HSE gives KBiHgBr6 (P312) a computed Eg of 3.33 eV.

HSE gives Sr3MgGeN4 (Pnna) a computed Eg of 2.58 eV.